First-principles data

[LC-ωPBE-D3(BJ)/SMD//B3LYP-D4] the aqueous cleavage of the Ga-O bond of Ga(OH)2(H2O)-OSn(OH)3 (a cluster model of an oxide of In, Ga, Zn or Sn, such as IGZO or ITO) by H3PO4, 3 further explicit waters, etchant at 1 mol/L, a path on which the metal first binds the new group (remark: this method missed its lab check; rough, as its top isn't a saddle; the metal has fewer neighbors than in many solids, so may react far more easily than its film; the metal may hold too few waters; ωB97M-V's barriers on metals are below measured ones; forms with a further bridge, which can be much lower, were left out): ΔG‡(25 °C, largest rise from reactants or any earlier minimum) = 35.5 kJ/mol, log10 of the Eyring rate constant per bond (s⁻¹) at 25 °C and 1 M etchant = 6.6
[DFT-HSE06] monoclinic B₄C [Cm, No. 8], point defect Niᵢ (remark: a lower state may be missing; less sure for a partly filled d or f shell; a charge may not be stable; the host's gap may be too narrow; this method missed its lab check): E(+/2+) - E_VBM = 0.11 eV, E_CBM - E(+/2+) = 3.69 eV, E(2−/0) - E_VBM = 3.68 eV, E_CBM - E(2−/0) = 0.12 eV
[DFT-r2SCAN] tetragonal TaTe₄ [P4/mcc, No. 124], r2SCAN structure (remark: without dispersion, so weakly bound layers or chains may lie too far apart): G/A (ballistic) across (001) = 0.250 ×10¹⁵ S/m², G/A (ballistic) across (100) = 0.123 ×10¹⁵ S/m², G/A (ballistic) across (110) = 0.122 ×10¹⁵ S/m², G/A (ballistic) across (101) = 0.205 ×10¹⁵ S/m², G/A (ballistic) across (111) = 0.182 ×10¹⁵ S/m²
[rev-vdW-DF2] Al(CH₃)₂I(a) → Al(CH₃)₂(a) + I(a) on the Mo(111) facet (remark: this method missed its lab check): ETS − EIS, with the adsorbed reactant as initial state = 0.08 eV, transition-state energy referenced to the vapour-phase reactant = -3.44 eV
[DFT (LDA)] a bilayer of GaSe-type In2SSe (Se-In-In-S from the bottom) on InSe in AbbA BccB stacking, sites lettered from the bottom, anions in capitals, strained to a common lattice (remark: not checked against measurements): spacing of the atomic planes bounding the van der Waals gap = 2.891 angstrom, electrostatic potential difference (vacuum above minus vacuum below) = -221.1 mV, rigid-layer shear mode frequency = 14.2 cm⁻¹, rigid-layer breathing mode frequency = 25.3 cm⁻¹
[r2SCAN+rVV10//rev-vdW-DF2] *MoCl₄ + *SiCl₃ → *MoCl₃ + *SiCl₄ on Si-terminated tetragonal-phase MoSi₂(112) (remark: this method puts whole depositions too far uphill): surface reaction energy ΔE, each adsorbate in its own cell = -0.63 eV
[r2SCAN + Boltzmann transport with a constant mean free path] shandite Rh₃Tl₂S₂, r2SCAN structure (remark: this method missed its lab check): apparent charge-carrier density from the modulus of the mean Hall constant at 295 K = 1.12 ×10²² cm⁻³, μH/λ at 295 K (mean free path λ in nm) = 2.88 cm²/Vs
[DFT-r2SCAN] 4H-SiC, Fᵢ–B_{C}, in its lowest form at each charge (remark: not checked against measurements): Ω_rel at q = 0 = 14.5 Å3, strain derivative of the formation energy in charge state 0 under tensile biaxial strain in the (001) plane = -201 meV/%, dE_f/dε for uniaxial stress ∥ [100] (ε > 0 in tension, q = 0, min. over orientations) = -88 meV/%, dE_f/dε for uniaxial stress ∥ [100] (ε > 0 in tension, q = 0, max. over orientations) = -77 meV/%
[DFT-HSE06] monoclinic ordered Hf₀.₅Zr₀.₅O₂ [Pc, No. 7], Hᵢ–C_{O}, polar orthorhombic phase, Hf and Zr in alternate (001) planes, charge 0, spin 1/2, on the O site with 2 Hf and 1 Zr at a mean 2.11 Å, about C1 symmetry, nucleus: C with 1 H at 1.10 Å, 2 Hf at 2.15 to 2.29 Å and 1 Zr at 2.30 Å, part of the defect and with the most spin (remark: this charge is never the stable one): A_iso(¹³C) = 40.1 MHz, dipolar ¹³C hyperfine coupling constant T (A∥ = a_iso + 2T) = 62.4 MHz, net spin within the atom's Voronoi cell = 0.655 electrons, PAW-sphere s spin population of the atom = 0.018 electrons, p-projected spin magnetization within the atom's PAW sphere = 0.350 electrons
[r2SCAN + defect scattering theory] orthorhombic PdSi [Pnma, No. 62], point defect V_{Si} (remark: not checked against measurements): Tr(Δρ0)/(3c) (c → 0) = 16.3 μΩ cm per at.%, residual resistivity increase per at.% of defects along [100], dilute limit = 12.1 μΩ cm per at.%, specific residual resistivity along the b axis (dilute limit) = 16.8 μΩ cm per at.%, dilute-limit defect resistivity per at.% for current along c = 20.1 μΩ cm per at.%
[DFT-r2SCAN] H_i in an Pt(111)/a-Al₂O₃/Pt(111) stack, 8.7 Å from the electrode's outer plane at interface 1, in the amorphous Al2O3, 9.9×10¹³ per cm² (remark: one site in one model): defect charge q for the Fermi level at that of the electrode = 1 e, ΔN_Bader of the electrode due to the defect (positive for electrons gained) = 0.53, net atomic charge of H from Bader analysis = 0.63 e, shortest bond length of the H atom, to O = 0.990 angstrom
[r2SCAN + T-matrix and Boltzmann transport] Ge, point defect Cᵢ, charge +1, 1 unpaired electron, no free-carrier scattering, 1e20 defects/cm³, 300 K, relaxation-time approximation (remark: this method missed its lab check on dopants that give free carriers; leaves out scattering by the defect's spin or reorientation; rough, as its electronic state depends on the k-points): frequency up to which the spectral thermal conductivity integrates to 50% of κ_lat = 1.0 THz, phonon MFP at 50% thermal conductivity accumulation = 610 nm